Computed values

Task: estimate the PBEsol (partly with r²SCAN force constants) + T-matrix and Boltzmann transport result for Zn in an interstitial position in c-boron nitride (neutral point defects, number density 1·10²⁰ cm⁻³) (remark: the same calculation in r2SCAN missed its lab check; from a small supercell, whose images affect the defect strongly).
Answer: mean phonon-defect scattering rate (3 THz) 5.5 ns⁻¹, mean phonon-defect scattering rate (4 THz) 37 ns⁻¹, mean phonon-defect scattering rate (6 THz) 660 ns⁻¹, mean phonon-defect scattering rate (8 THz) 290 ns⁻¹, mean phonon-defect scattering rate (12 THz) 190 ns⁻¹ and mean phonon-defect scattering rate (16 THz) 210 ns⁻¹